First-principles data

compound	system	theory	remark	result
fluorinated m-HfO2(001) (7.6 bridging F nm⁻²), further modified with 0.9 nm⁻² of O each replaced by 2 F	recoil ejection of HfF4 from the surface, HfF4 incl. shared ligands, outward surface-normal kick, 3 Hf-O, 3 F-Hf surface bonds, Hf 1.70 Å below the top atom, 1.06 nm² cell, 0 K	PBEsol on r2SCAN geometries	not checked against measurements	unrelaxed removal energy of neutral HfF4 (all atoms fixed) 10.69 eV
initially bare Cu(111), then modified (added O: 1.5 per nm²)	recoil ejection of CuO from the surface, kick along the outward normal to the group CuO as a whole with ligands that it shared with its neighbours, which has 9 Cu-Cu and 2 O-Cu bonds to the surface and whose Cu lies 1.09 Å below the highest atom, 0.66 nm² cell at 0 K	r2SCAN+rVV10 on r2SCAN geometries	the same calculation in r2SCAN missed its lab check on differences between elements' cohesive energies	unrelaxed removal energy of neutral CuO (all atoms fixed) 6.70 eV
MgO(100) with 2 Cl substituted for each O at 2.8 per nm², from the bare surface	recoil ejection of Mg from the surface, Mg given momentum along the outward surface normal, 1 Mg-O and 3 Mg-Cl bonds to the rest of the surface, Δz = 0.40 Å below the highest atom, 1.41 nm² cell, 0 K	r2SCAN+rVV10 on r2SCAN geometries	not checked against measurements	energy cost of removing a neutral magnesium atom with all atomic positions fixed 9.94 eV
bare amorphous Al2O3	recoil ejection of O from the surface, kick along the outward normal to the O atom, which has 3 O-Al bonds to the surface and lies 0.71 Å below the highest atom, 1.11 nm² cell at 0 K	r2SCAN+rVV10 on r2SCAN geometries	not checked against measurements; a learned potential made the glass	energy cost of removing a neutral oxygen atom with all atomic positions fixed 9.27 eV
initially bare Al(110), then modified (added F: 4.4 per nm²)	recoil ejection of F from the surface, kick along the outward normal to the F atom, which has 1 F-Al bond to the surface and is outermost, 0.90 nm² cell at 0 K	PBEsol on r2SCAN geometries	the same calculation in r2SCAN missed its lab check on differences between elements' cohesive energies	energy cost of removing a neutral fluorine atom with all atomic positions fixed 7.28 eV
Si0.5Ge0.5(100):OH,H with OH at the Si and H at the Ge of each dimer, alternating sides of the row	recoil ejection of GeH from the surface, kick away from the surface along its normal, on GeH as a whole, 2 Ge-Ge and 1 Ge-Si anchoring bonds, Ge 2.09 Å below the topmost atom, 1.22 nm² cell, 0 K	r2SCAN	not checked against measurements	unrelaxed removal energy of neutral GeH (all atoms fixed) 5.87 eV
bare NiAl(110)	recoil ejection of Ni from the surface, kick along the outward normal to the Ni atom, which has 4 Ni-Ni and 6 Ni-Al bonds to the surface and lies 0.17 Å below the highest atom, 0.92 nm² cell at 0 K	RPBE on r2SCAN geometries	not checked against measurements	energy cost of removing a neutral nickel atom with all atomic positions fixed 5.38 eV
initially bare Mo(100), then modified (added Cl: 5.1 per nm²)	recoil ejection of Cl from the surface, kick along the outward normal to the Cl atom, which has 2 Cl-Mo bonds to the surface and is outermost, 0.79 nm² cell at 0 K	r2SCAN+rVV10 on r2SCAN geometries	the same calculation in r2SCAN missed its lab check on differences between elements' cohesive energies	energy cost of removing a neutral chlorine atom with all atomic positions fixed 4.80 eV
bare bixbyite In2O3(111)	recoil ejection of In from the surface, kick 25° from the outward normal at a random open azimuth to the In atom, which has 5 In-O bonds to the surface and lies 0.87 Å below the highest atom, 1.78 nm² cell at 0 K	r2SCAN	not checked against measurements	energy cost of removing a neutral indium atom with all atomic positions fixed 11.93 eV
amorphous SiO2 with free surface OH in reconstructed form, with HF added at 5.5 per nm²	recoil ejection of SiF2(OH) from the surface, center-of-mass impulse on SiF2(OH) along the outward normal, with its Si atom 1.40 Å below the highest atom and 1 Si-O bond to the substrate, cell area 1.45 nm², T = 0 K	PBEsol on r2SCAN geometries	not checked against measurements; a learned potential made the glass	unrelaxed removal energy of neutral SiF2(OH) (all atoms fixed) 7.62 eV
GaN(0001), with three F for every four top Ga atoms	recoil ejection of Ga from the surface, kick along the outward normal to the Ga atom, which has 3 Ga-N and 2 Ga-F bonds to the surface and lies 1.78 Å below the highest atom, 1.05 nm² cell at 0 K	r2SCAN	not checked against measurements	energy cost of removing a neutral gallium atom with all atomic positions fixed 10.54 eV
surface obtained by adding 4.7 HCl units per nm² to clean Ge(100) with p(2×2) dimer buckling	recoil ejection of Cl from the surface, outward normal impulse on an outermost chlorine atom bound to 1 surface germanium atom, 1.28 nm² simulation cell at 0 K	HSE06 on r2SCAN geometries	the same calculation in r2SCAN missed its lab check on differences between elements' cohesive energies	energy cost of removing a neutral chlorine atom with all atomic positions fixed 3.70 eV